DFT results

TaSn [P213], (001) surface, 5.4 Å film; optB88-vdW; γ_surf: 1.1 J m-2
Cd4SnS5 [I4/mmm], (001) surface, 13.6-Å-thick slab; MACE-MPA-0 (machine-learned potential); γ_surf: 0.3 J m-2
Ti5Co3Al2 [P4/mmm], (101) surface, 11.3-Å-thick slab; PET-OMat-S (machine-learned potential); γ_surf: 2.0 J m-2
BaSrMg2Bi4 [I4mm], (100) surface, 4.6 Å film; r²SCAN; γ_surf: 0.5 J m-2
InCu3Au4Sn4 [C2/m], (100) surface, 13.2-Å-thick slab; r2SCAN+SOC (remark: doubtful: it includes the strain energy of another functional's geometry); γ_surf: 0.7 J m-2
Ba2IrO3 [Immm], (010) surface, 8.0-Å-thick slab; HSE (remark: doubtful: it includes the strain energy of another functional's geometry); γ_surf: 0.9 J m-2
Ti2PdN [P63/mmc], (11-20) surface, 5.9-Å-thick slab; PET-MAD-S 1.6 (machine-learned potential); γ_surf: 2.4 J m-2
Ta8Ni [I4/mmm], (110) surface, 20.2 Å film; optB88-vdW (remark: doubtful: it includes the strain energy of another functional's geometry); γ_surf: 2.8 J m-2
ordered CdSe0.5Te0.5 [P4/nmm], (100) surface, 6.3-Å-thick slab; PET-MAD-S 1.6 (machine-learned potential); γ_surf: 0.5 J m-2
IrAl3 [Cmcm], (010) surface, 9.5-Å-thick slab; r²SCAN; γ_surf: 1.5 J m-2
YScInAl [F-43m], (110) surface, 5.0 Å film; GGA-PBEsol; γ_surf: 1.1 J m-2
ordered Hf0.5Ti0.5N [P-3m1], (10-10) surface, 6.2-Å-thick slab; r²SCAN; γ_surf: 2.7 J m-2
Ga2GeSe [I-42d], (110) surface, 4.0-Å-thick slab; r²SCAN; γ_surf: 0.5 J m-2
CaMg3Cu3 [P63/m], (0001) surface, 6.3-Å-thick slab; r2SCAN+D3(BJ)-ATM; γ_surf: 1.1 J m-2
CaMgCu [P4/nmm], (100) surface, 12.7-Å-thick slab; SG4 (remark: doubtful: it includes the strain energy of another functional's geometry); γ_surf: 0.8 J m-2
AgCu2 [P-3m1], (11-20) surface, 5.4 Å film; r²SCAN; γ_surf: 1.3 J m-2
SrAs2O6 [P63/mcm], (10-11) surface, 5.9-Å-thick slab; HSE03 (remark: doubtful: it includes the strain energy of another functional's geometry); γ_surf: 0.8 J m-2
CaAs2 [P21/m], (010) surface, 3.8-Å-thick slab; BLYP+D3(BJ) (remark: doubtful: it includes the strain energy of another functional's geometry); γ_surf: 1.0 J m-2
MoCo3Ni4 [I4/mmm], (100) surface, 8.7-Å-thick slab; SevenNet-l3i5 (machine-learned potential); γ_surf: 2.4 J m-2
FeCr2Se4 [C2/m], (010) surface, 9.0-Å-thick slab; r²SCAN; γ_surf: 0.8 J m-2
Hf2CN4 [P-3m1], (10-11) surface, 11.3-Å-thick slab; GGA-PBEsol; γ_surf: 1.0 J m-2
LaCuNiGe2 [P4/nmm], (100) surface, 4.2-Å-thick slab; r2SCAN+rVV10; γ_surf: 1.4 J m-2
ZrTe2 [C2/m], (010) surface, 3.9 Å film; r2SCAN+SOC (remark: doubtful: it includes the strain energy of another functional's geometry); γ_surf: 0.4 J m-2
Ta5Nb6Pd [Immm], (001) surface, 13.7 Å film; r²SCAN; γ_surf: 2.7 J m-2
NbWGe2Si2 [C2/m], (100) surface, 8.1-Å-thick slab; r²SCAN; γ_surf: 1.7 J m-2
CoAl5 [P-3m1], (10-10) surface, 9.7-Å-thick slab; r²SCAN; γ_surf: 1.2 J m-2
Ti4C2O [C2/m], (001) surface, 13.9 Å film; GGA-PBEsol; γ_surf: 2.4 J m-2
Sc8C2N3 [C2/m], (110) surface, 5.5-Å-thick slab; HSE (remark: doubtful: it includes the strain energy of another functional's geometry); γ_surf: 1.7 J m-2
Ga6PAs5 [Cm], (010) surface, 17.9-Å-thick slab; PBEsol+D3(BJ) (remark: doubtful: it includes the strain energy of another functional's geometry); γ_surf: 1.0 J m-2
Sr2Cu2Zn [Immm], (100) surface, 4.2 Å film; HISS (remark: doubtful: it includes the strain energy of another functional's geometry); γ_surf: 0.6 J m-2
Y3Ni [Pnma], (110) surface, 8.3-Å-thick slab; GGA-PBEsol; γ_surf: 1.2 J m-2
KCaBrI2 [P21/m], (010) surface, 4.6-Å-thick slab; HSE; γ_surf: 0.1 J m-2